First-principles data

When the overall reaction MoCl5(g) + (5/2) CH3OH(g) = Mo(s) + (5/2) HCHO(g) + 5 HCl(g) is calculated with ωB97M-V with measured sublimation enthalpies (remark: this method missed its lab check), the enthalpy change of the reaction at 298 K is 1.39 eV.
When the reaction Ru(C6H6)(tmm)(g) + 10 HCOOH(g) → Ru(s) + 20 CO(g) + 16 H2(g) (tmm: trimethylenemethane) is calculated with ωB97M(2) with measured sublimation enthalpies (remark: the same calculation in ωB97M-V missed its lab check), the enthalpy change of the reaction at 298 K is 14.01 eV.